DFT results

- O vacancy in the vicinity of the a-Al2O3/a-ZrO2 interface, within a-Al2O3, 5.2 Å beyond interface 2, first shell of 3 Al: HSE06 (remark: one site in one model; a metastable level; this method missed its lab check) defect level (+1/0) above EV of a-ZrO2 3.51 eV, Ec − E(+1/0), amorphous ZrO2 1.56 eV, defect level (+1/0) above EV of a-Al2O3 3.29 eV, Ec − E(+1/0), amorphous Al2O3 2.15 eV